{"compound": "titanium vanadium carbide Ti2VC3", "space_group": "P-3m1, No. 164", "method": "DFT-r2SCAN", "magnetization M [μB per atom]": 0.00}
{"compound": "rhodium zinc silicide Rh2ZnSi", "space_group": "Fm-3m, No. 225", "method": "DFT-r2SCAN", "magnetization M [μB per atom]": 0.00}
{"compound": "BaCuSe2", "space_group": "I4/mmm", "method": "DFT-r2SCAN", "magnetization M [μB per atom]": 0.00}
{"compound": "KLaTiReO6", "space_group": "C2/m, No. 12", "method": "DFT-r2SCAN", "magnetization M [μB per atom]": 0.00}
{"compound": "ZrCu2Be3 intermetallic", "space_group": "Cmmm, No. 65", "method": "DFT-r2SCAN", "magnetization M [μB per atom]": 0.00}
{"compound": "cesium platinum hydride Cs2PtH4", "space_group": "P4_2/mnm, No. 136", "method": "DFT-r2SCAN", "magnetization M [μB per atom]": 0.00}
{"compound": "BaNi4BeAs3", "space_group": "Cmcm", "method": "DFT-r2SCAN", "magnetization M [μB per atom]": 0.00}
{"compound": "thallium zirconium fluoride TlZrF6", "space_group": "R-3, No. 148", "method": "DFT-r2SCAN", "magnetization M [μB per atom]": 0.00}
{"compound": "CsCuSe4", "space_group": "P-1", "method": "DFT-r2SCAN", "magnetization M [μB per atom]": 0.00}
{"compound": "LuCu2BS4", "space_group": "I-42m, No. 121", "method": "DFT-r2SCAN", "magnetization M [μB per atom]": 0.00}
{"compound": "uranium oxide U3O7", "space_group": "Immm, No. 71", "method": "DFT-r2SCAN", "remark": "the magnetic order is undecided", "magnetization M [μB per atom]": 0.40}
{"compound": "NaLi2N", "space_group": "P63/mmc", "method": "DFT-r2SCAN", "magnetization M [μB per atom]": 0.00}